DFT results

ZrTa2Ga4 (I4/mmm, No. 139)
functional: DFT (r2SCAN)
number of electrons in occupied 4p states per Ga atom: 2.2
occupied Ga 4p band centre relative to E_F: -3.72 eV

Rb2Pu2ZrTe6 (C2/m)
functional: r2SCAN+rVV10
number of electrons in occupied 5s states per Te atom: 1.7
DOS-weighted average of E − E_VBM over occupied Te 5s states: -10.52 eV
number of electrons in occupied 5p states per Te atom: 4.6
DOS-weighted average of E − E_VBM over occupied Te 5p states: -2.13 eV

CuGaAl2 (Cmcm, No. 63)
functional: DFT (r2SCAN)
number of electrons in occupied 3p states per Al atom: 2.2
occupied Al 3p band centre relative to E_F: -4.20 eV

Sc3MoMn8 (P1)
functional: DFT (r2SCAN)
number of electrons in occupied 3d states per Sc atom: 1.9
occupied Sc 3d band centre relative to E_F: -1.54 eV
number of electrons in occupied 4d states per Mo atom: 5.6
occupied Mo 4d band centre relative to E_F: -1.54 eV
number of electrons in occupied 3d states per Mn atom: 5.6
occupied Mn 3d band centre relative to E_F: -2.93 eV